Calculated properties

We ran rev-vdW-DF2 on NO on CH₂CHCH₂-precovered Ir(111) (2.9 CH₂CHCH₂/nm²) (slab area 1.03 × 10⁻¹⁴ cm² per cell) and found that its shortest N-Ir distance (adsorbate N, surface Ir) is 2.05 angstrom and its d_N–O of the adsorbed species is 1.24 angstrom.